First-principles data

1. SiH(CH3)3(ads) → SiH(CH3)2(ads) + CH3(ads) on Cl-covered Ru(0001), initial Cl coverage 5.9 atoms nm⁻², cell cross-section 1.02 nm^2: harmonic transition-state theory on r2SCAN+rVV10//rev-vdW-DF2 (remark: the same calculation in rev-vdW-DF2 missed its lab check on clean surfaces' barriers; the barrier may be too high, as the path starts above the reactants' lowest state; any barrier to entering the layer is left out; only an estimate, as no saddle converged; may be too fast, as any rise to the separated fragments isn't counted) log10(reaction probability per collision from the gas) at 300 °C, site blocking by the layer ignored -3.9